At the r2SCAN+rVV10 level, BeCdGe2As4 in I-4 shows a shear modulus of 42 GPa and an elastic modulus (E) of 104 GPa.
At the r2SCAN+U+rVV10 level, monoclinic Mn$_2$As$_3$O$_6$Cl in P2/c, #13 shows a mass per unit volume of 4.12 g/cm^3 and a formation energy ΔE$_{cp}$ relative to the most competing phases of -15 meV per atom.
According to DFT-r2SCAN, the (0001) facet of rhombohedral Ta$_6$Al$_7$ in R$\bar{3}$m, #166 has an E$_{ad}$ of H using r²SCAN of -0.65 eV.
At the r2SCAN+rVV10 level, hexagonal Na$_6$MnTe$_4$ in P6$_3$mc, #186 shows a shear modulus of 8 GPa and an elastic modulus (E) of 23 GPa.
According to DFT-r2SCAN, the (0001) facet of rhombohedral MnCo$_2$Al$_4$ in R$\bar{3}$m, #166 (remark: on (0001), C next to Al, H to Al and Co) has a ΔE‡_diss from CH$_4$(g) (r²SCAN) of 0.882 eV and an E$_{TS}$ for CH$_4$ dissociation in r2SCAN of 0.88 eV.
According to DFT-r2SCAN, monoclinic FeV$_2$Se$_4$ in C2/m, #12 has a mass per unit volume of 5.81 g/cm^3, a formation energy ΔE$_{cp}$ relative to the most competing phases of 38 meV per atom, a cohesion energy of 4.25 eV per atom and a D(E$_F$) of 0.18 per eV per atom.
At the DFT-HSE06 level, hexagonal InTa$_7$O$_{19}$ in P$\bar{6}$c2, #188 shows a calculated smallest direct gap of 3.65 eV and a calculated E$_g$^SOC of 3.57 eV.
As measured, Ag2S (P21/c) has a cohesive energy of 3.03 eV per atom (heats of formation). As measured, Ag2S (beta) has a density of 7.32 g/cm³ (298 K). According to DFT-r2SCAN, Ag2S in Cmcm has a mass per unit volume of 6.73 g/cm^3, a formation energy ΔE$_{cp}$ relative to the most competing phases of -46 meV per atom and a cohesion energy of 3.01 eV per atom.